We ran r2SCAN on C_{Hf} in monoclinic ordered Hf₀.₅Zr₀.₅O₂ (P2₁) (atomically ordered alloy) and found that its shortest C–O separation, defect charge +4 is 1.27 Å, its distance of the C atom from the lattice site, charge +4 is 1.31 Å, its shortest C–O separation, defect charge +3 is 1.27 Å, its distance of the C atom from the lattice site, charge +3 is 1.28 Å, its shortest C–O separation, defect charge +1 is 1.27 Å and its distance of the C atom from the lattice site, charge +1 is 1.28 Å.
We ran DD-RSH-CAM on C on Pb's site in tetragonal PbTiO3 (P4mm) (remark: this charge state isn't settled) and found that its shortest C–O separation, defect charge +2 is 1.26 Å, its distance of the C atom from the lattice site, charge +2 is 1.54 Å, its shortest C–O separation, defect charge -2 is 1.24 Å and its distance of the C atom from the lattice site, charge -2 is 2.48 Å.
When C_{Ge} in quartz-type germanium dioxide is calculated with r2SCAN (remark: this charge state isn't settled), the shortest C–O separation, defect charge +3 is 1.28 Å, the distance of the C atom from the lattice site, charge +3 is 0.68 Å, the shortest C–O separation, defect charge +2 is 1.27 Å, the distance of the C atom from the lattice site, charge +2 is 0.81 Å, the shortest C–O separation, defect charge +1 is 1.28 Å and the distance of the C atom from the lattice site, charge +1 is 0.68 Å.
We ran r2SCAN on C_{Ti} in rhombohedral barium titanate and found that its shortest C–O separation, defect charge +4 is 1.30 Å, its distance of the C atom from the lattice site, charge +4 is 0.93 Å, its shortest C–O separation, defect charge 0 is 1.29 Å and its distance of the C atom from the lattice site, charge 0 is 0.96 Å.
We ran r2SCAN on C_{O} in anatase titanium dioxide (I4₁/amd) and found that its shortest C–O separation, defect charge +6 is 1.26 Å, its distance of the C atom from the lattice site, charge +6 is 2.32 Å, its shortest C–O separation, defect charge +4 is 1.29 Å and its distance of the C atom from the lattice site, charge +4 is 1.26 Å.